First-principles data

Crystal & Space group & Functional & Formation energy [eV per atom] & measured \\
\hline
Ag$_2$Se & Fm$\bar{3}$m, No. 225 & r2SCAN & -0.09 & Ag2Se (P212121): formation enthalpy = -9 kcal/mol (298 K) \\